First-principles data

compound & space group & system & theory & remark & theoretical minimum direct band gap [eV] \\
\hline
MgCd$_{3}$S$_{2}$Se$_{2}$ & R3m, #160 & - & AM05 & doubtful: the gap is so narrow that the bands may be crossed or inverted & 0.332 \\
MgTiIrAl & F-43m & +1.6% biaxial strain in the (001) plane & GGA-PBEsol & - & 1.243 \\